Computed values

- monoclinic BaAs3 [P21/c]: HSE computed smallest direct band-gap energy Eg,dir 1.79 eV, computed Eg^SOC 1.55 eV
- cubic Rb2LiBiCl6 [Fm-3m]: HSE computed smallest direct band-gap energy Eg,dir 4.97 eV, computed Eg^SOC 3.36 eV, computed direct gap Eg,dir with spin-orbit coupling included 3.89 eV
- orthorhombic Ba2CdP2 [Cmc21]: r2SCAN+rVV10 computed smallest direct band-gap energy Eg,dir 1.03 eV
- triclinic C22H30N2O12 [P-1]: HSE computed smallest direct band-gap energy Eg,dir 3.86 eV, computed Eg^SOC 3.86 eV
- monoclinic K3Ca2TaO6 [C2/m]: r²SCAN computed smallest direct band-gap energy Eg,dir 4.60 eV, computed Eg^SOC 4.55 eV
- monoclinic Mn3O4F2 [P21/c]: HSE computed smallest direct band-gap energy Eg,dir 1.79 eV
- triclinic titanium azide trichloride [P-1]: HSE computed smallest direct band-gap energy Eg,dir 3.62 eV, computed Eg^SOC 3.55 eV
- orthorhombic CsAg3Cl4 [Cmmm]: HSE computed smallest direct band-gap energy Eg,dir 2.47 eV, computed Eg^SOC 2.25 eV